| Formula | Symmetry | Theory | Result | experiment |
|---|---|---|---|---|
| Th3Sb | I-4 | r2SCAN | density 10.60 g/cm³; energy above competing phases 73 meV/atom; cohesive energy 5.57 eV/atom; states at Fermi level 1.14 per eV per atom | - |
| HoBi2O4I | P4/mmm | r2SCAN | density 8.72 g/cm³; energy above competing phases -51 meV/atom | - |
| tetragonal Cs₂ZnBrF₃ | P4mm | r²SCAN+rVV10 | density 4.83 g/cm³; energy above competing phases 79 meV/atom; cohesive energy 3.59 eV/atom | - |
| tetragonal La₆InAl | P4/mmm | r²SCAN+rVV10 | density 6.49 g/cm³; cohesive energy 4.28 eV/atom; states at Fermi level 1.531 per eV per atom | - |
| tetragonal Li₇NbTe₂ | P4/nmm | r2SCAN | density 3.02 g/cm³; energy above competing phases 64 meV/atom; cohesive energy 2.86 eV/atom; states at Fermi level 0.16 per eV per atom | - |
| orthorhombic Sr₃GeO | Pnma | r²SCAN+rVV10 | density 4.59 g/cm³; energy above competing phases -22 meV/atom; cohesive energy 4.19 eV/atom | - |
| trigonal KSc₂AsTe₂ | P3̄m1 | r2SCAN | density 4.56 g/cm³; energy above competing phases 46 meV/atom; cohesive energy 4.19 eV/atom | - |
| hexagonal NaBF₄ | P6₂22 | r²SCAN+rVV10 | density 2.28 g/cm³; energy above competing phases 18 meV/atom; cohesive energy 5.02 eV/atom | NaBF4 (orthorhombic, Cmcm): density 2.47 g/cm³ (293 K) |